At the PBE level, NbGe₂Sb (R3m, no. 160) shows a computed band gap of 0.0 eV.